Calculated properties

single silver adatom on copper (111) subjected to 3% in-plane biaxial compression | RPBE (remark: the same calculation in r2SCAN+rVV10 missed its lab check on metal adatoms) | adatom adsorption energy, E_ads = E(slab+atom) − E(slab) − E(atom) -1.773 eV